{"formula": "clean silicon (001) surface with a 2×1 reconstruction", "case": "reaction NH3(g) → NH2* + H* (dissociative adsorption) at neighbouring atoms of two dimers in one row (bare Si and bare Si), A = 2.36 nm² per surface cell", "xc": "transition-state theory on RPBE//r²SCAN+rVV10", "remark": "r2SCAN+rVV10 missed its lab check on barriers; the path was followed in a higher electronic state", "log₁₀ of the first-order rate constant for reaction from the adsorbed state, in s⁻¹, at 1000 °C": 9.0}
{"formula": "amorphous SiO2 surface bearing 4.1 OH groups per nm²", "case": "reaction O-H* + O-AlMeCl* → (O)2AlCl* + CH4 (later ligand exchange; following O-H* + AlMe2Cl → O-AlMeCl* + CH4; the grafted Al is bonded to one O and one OH of the surface), A = 1.45 nm² per surface cell", "xc": "transition-state theory on r²SCAN+rVV10", "remark": "this method missed its lab check on barriers; one patch of a glass that a learned potential made", "log10 of the rate constant in s⁻¹ at 100 °C": -3.6, "log10 of the rate constant in s⁻¹ at 200 °C": -0.1, "log10 of the rate constant in s⁻¹ at 300 °C": 2.2, "log10 of the rate constant in s⁻¹ at 400 °C": 3.8}
{"formula": "otherwise H-terminated Si(001)-(2×1)", "case": "reaction SiH2CH3* + H* → SiH2* + CH4(g) (elimination from an adsorbed fragment; the group's CH3 leaves with the other site's H) at the two atoms of one dimer (Ge-SiH2CH3 and Ge-H), A = 2.36 nm² per surface cell", "xc": "transition-state theory on ωB97M-V//r²SCAN+rVV10", "remark": "not checked against measurements", "log10 of the rate constant in s⁻¹ at 400 °C": -7.7, "log10 of the rate constant in s⁻¹ at 600 °C": -3.0, "log10 of the rate constant in s⁻¹ at 800 °C": -0.1, "log10 of the rate constant in s⁻¹ at 1000 °C": 2.0}
{"formula": "otherwise H-covered GaN(0001), with one Al atom in the nearest like top site that isn't bonded to the site", "case": "reaction CH3* + H* → CH4(g) (recombinative desorption) at two neighbouring top atoms (Ga-CH3 and Ga-H), H on three top atoms in four, 1.05 nm² cell", "xc": "transition-state theory on r²SCAN+rVV10", "remark": "this method missed its lab check on barriers", "log10 of the rate constant in s⁻¹ at 700 °C": 0.1, "log10 of the rate constant in s⁻¹ at 900 °C": 2.3, "log10 of the rate constant in s⁻¹ at 1100 °C": 3.9}